DFT (PBEsol) predicts that a neutral vacancy on the Pd sublattice (VPd) (site 1 of 2) in tetragonal Mg-Pd-Au compound MgPd3Au12 (space group P4/mmm) (32-atom cell, μ_i = μ_i(pure element)) has an E_f of 0.88 eV.

optB88-vdW predicts that a neutral S-on-Sn antisite (site 1 of 2) in Sn2WMoS8 (space group P3m1) (36-atom cell, from the pure elements) (remark: doubtful: it includes the strain energy of another functional's geometry) has an E_f of 0.44 eV.